We ran r2SCAN on monoclinic niobium dioxyfluoride [No. 9] and found that its stiffness matrix element C11 is 55.4 GPa, its stiffness matrix element C12 is -34.0 GPa, its stiffness matrix element C13 is 4.5 GPa, its stiffness matrix element C22 is 76.9 GPa, its stiffness matrix element C23 is 27.1 GPa and its stiffness matrix element C33 is 131 GPa.
When HgTe [F-43m] is calculated with HSE06 + SOC, the undoped electrical conductivity over relaxation time at room temperature is 0.55 ×10¹⁸ per Ω m s, the undoped electrical conductivity over relaxation time at 600 K is 1.4 ×10¹⁸ per Ω m s and the undoped electrical conductivity over relaxation time at 900 K is 2.5 ×10¹⁸ per Ω m s.
When trigonal V₂Mn₅Pb₃O₁₆ [No. 164] is calculated with r2SCAN+U, the Δa/a0 in percent at a ΔV/V0 of 1% is 0.31 and the percent change in lattice parameter c per 1% change in volume is 0.38.
We ran r2SCAN + SOC on orthorhombic PtYGe₂ [No. 71] (remark: The undoped crystal's own electrons and holes change the coefficient by 10 μV/K or more up to 10²¹ per cm³ at 300 K, up to 10²¹ at 600 K and up to 10²¹ at 900 K, and the second set's often at heavier doping and lower temperature too. Those values hang on the overlap, and on giving electrons and holes the same relaxation time. HSE06 gives these bands no gap) and found that its intrinsic carrier density at room temperature is 3.2e+21 per cm³, its intrinsic carrier density at 600 K is 3.2e+21 per cm³ and its intrinsic carrier density at 900 K is 3.3e+21 per cm³.